DFT results

ferroelectric SrBi2Ta2O9, H(i), at the chemical-potential limit giving the lowest formation energy, Δμ(H) = -0.71 eV (elemental reference); r2SCAN with HSE06 band edges (remark: a lower state may be missing; not checked against measurements); ΔEf(q = +1) with the Fermi energy at the VBM: -2.10 eV; ΔEf(q = -1) with the Fermi energy at the VBM: 5.36 eV; formation energy for EF in the middle of the band gap: -0.22 eV
GaCl3 on Ir(111) precovered with 0.25 ML O in fcc sites, (2×2) cell, molecular adsorbate, areal density 0.98 nm⁻²; rev-vdW-DF2 (remark: not checked against measurements; counts from the monomer, though the vapour can be largely dimers; at best metastable, as a reacted form is lower in r2SCAN+rVV10); adsorption energy, defined as E(adsorbate/surface) − E(surface) − E(free adsorbate): -1.55 eV
amorphous SiO2 with 4.1 OH per nm², reaction O-[C3H9Si]* + AlEt3 → O-AlEt2* + [C3H9Si]Et (AlEt3 = triethylaluminium) at a full inhibitor layer of (dimethylamino)trimethylsilane (bound by SiMe3(NMe2) + H* → SiC3H9* + C2H7N; 2.8 per nm²), less one molecule per cell,, 1.45 nm² cell; rev-vdW-DF2//r2SCAN+rVV10 (remark: not checked against measurements; one patch of a glass that a learned potential made; the slab has a lower form); ΔE‡ relative to the separated reactants: 1.45 eV; activation energy Ea referenced to the adsorbed state: 2.34 eV; final-state energy with products adsorbed, relative to reactants at infinite separation: -1.22 eV; reaction energy from the separated reactants to the separated products: -0.98 eV
SiGe in F-43m, no. 216, primary knock-on silicon atom, E_PKA = 20.6 eV, one run, T = 0 K, 144 atoms, CN = 4 (Ge), initial velocity ≈3° off [110] and 38° off the PKA→bonded neighbor vector, impact parameter b = 0.2 Å to Si 3.9 Å ahead; r2SCAN molecular dynamics; kinetic energy of the primary knock-on atom at 36.79 fs: 8.64 eV; kinetic energy of the primary knock-on atom at 55.46 fs: 6.86 eV; kinetic energy of the primary knock-on atom at 82.93 fs: 0.64 eV; kinetic energy of the primary knock-on atom at 124.53 fs: 0.23 eV; kinetic energy of the primary knock-on atom at 187.96 fs: 0.34 eV; kinetic energy of the primary knock-on atom at 275.71 fs: 0.18 eV
Ti substituting for Al at the Σ5 (310)[001] symmetric tilt grain boundary in NiAl with the CsCl structure, area per solute atom of 0.78 nm²; GGA-PBEsol (remark: not checked against measurements); E_seg at the most stable segregation site, relative to a substitutional site in bulk NiAl (negative if bound): -0.25 eV
GaAs, Cl(i); DD-RSH-CAM (remark: a lower state may be missing; this method missed its lab check); most positive stable charge state: 1 e; q_min (lowest stable charge state): -1 e
Rh in Fm-3m, in tension along [210], other stresses relaxed; r²SCAN; transverse strain perpendicular to the loading direction and to [001] at 1% tensile strain: -0.2 %; transverse strain perpendicular to the loading direction and to [001] at 2.5% tensile strain: -0.4 %; transverse strain perpendicular to the loading direction and to [001] at 5% tensile strain: -0.8 %; transverse strain perpendicular to the loading direction and to [001] at 7.5% tensile strain: -1.0 %; transverse strain perpendicular to the loading direction and to [001] at 8.8% tensile strain: -1.1 %; transverse strain perpendicular to the loading direction and to [001] at 10% tensile strain: -1.2 %
SiH3Cl adsorbed on Cu(111); optB88-vdW//rev-vdW-DF2 (remark: the same calculation in rev-vdW-DF2 missed its lab check); energy of adsorption (negative = exothermic): -0.27 eV; formation energy relative to SiH4(g), HCl(g) and H2(g): -1.06 eV
amorphous Al2O3 between TaN(001) electrodes with 4.8 more O per nm², N atom (bonded to 5 Ta at 2.17 to 2.32 Å; in the electrode's outer plane) in a stack; r²SCAN (remark: one small model of the interface; the stack has a lower, rebuilt form); q_Bader(N) in the ground state: -1.77 e
2H-WSe2 (P63/mmc) with Ta on 3.12% of the W sites (5.0×10²⁰ cm⁻³), bulk layered crystal, periodic array of neutral dopants, at the undoped r2SCAN+rVV10 lattice, no spin-orbit coupling; TASK on r2SCAN+rVV10 geometries (remark: not checked against measurements); v_doped/v_undoped (band velocity at the Fermi surface, supercell folding corrected): 0.97; retained spectral weight (unfolded band, Fermi surface): 76 %; contribution of tantalum orbitals to the band on the Fermi surface (FS): 6.3 %; fraction of the band on the replaced host atom prior to doping, at the Fermi surface: 2.3 %
Cu2O(100) with 5.6 bridging OH per nm² (a model of copper's native oxide), reaction [C4H9S]* + MoCl5 → Cl* + [C4H9S]MoCl4 at a full inhibitor layer of butanethiol (bound by BuSH + OH* → C4H9S* + H2O; 5.6 per nm²), 1.43 nm² cell, gas at 10 Pa; transition-state theory on r2SCAN+rVV10 (remark: not checked against measurements; a higher saddle may lie on the way; a surface atom is drawn up, over an unknown barrier; from a constrained structure, not a true saddle; includes a rearrangement of the surface; the adsorbed precursor is ionized, so this holds only at about one per cell; the top may be a constrained point on the way into the layer; with estimated vibrations); Arrhenius activation energy at 400 °C, relative to the adsorbed state: 2.32 eV; log10 of the frequency factor for reaction of the adsorbed molecule in s⁻¹ at 400 °C: 12.8; log10 of the forward rate constant from the adsorbed state (s⁻¹) at 400 °C: -4.5
a single Ir adatom on Mo(110), with half a layer of O in threefold hollows (2×1); transition-state theory on RPBE with r2SCAN+rVV10's prefactor (remark: the same calculation in r2SCAN+rVV10 missed its lab check on barriers; the adatom is metastable, as it's lower once it enters or rearranges the surface; the prefactor is assumed, and may be tenfold off); Γ_hop per path in the second easiest direction at 25 °C: 1.9e-14 s⁻¹; Γ_hop per path in the second easiest direction at 100 °C: 3.3e-09 s⁻¹; Γ_hop per path in the second easiest direction at 250 °C: 0.0031 s⁻¹; Γ_hop per path in the second easiest direction at 400 °C: 6.2 s⁻¹